- hexagonal NbS₂ (#186), two-dimensional crystal, 2 layers: LDA DOS within ~0.2 eV of EF 0.577 states/eV per atom